Calculated properties

HSE06 (partly with r2SCAN force constants) + T-matrix and Boltzmann transport predicts that a Zn_C center in 4H-SiC (P63mc) (4H polytype, hexagonal (h) C site, charge -1, 1 unpaired electron, no free-carrier scattering, averaged over directions) (remark: the same calculation in r2SCAN missed its lab check on dopants that give free carriers; the defect's scattering is probably a little low; leaves out scattering by the defect's spin or reorientation; rough, as its electronic state depends on the k-points) has a lattice thermal conductivity at room temperature for a defect concentration of 1 × 10¹⁷ cm⁻³ of 464 W/(m K), a κ_ph (T = 300 K, n_def = 1 × 10¹⁸ cm⁻³) of 416 W/(m K), a 300 K lattice thermal conductivity at a defect density of 1E19 cm-3 of 264 W/(m K) and a κ_L at room temperature with 1 × 10²⁰ defects/cm³ of 100 W/(m K).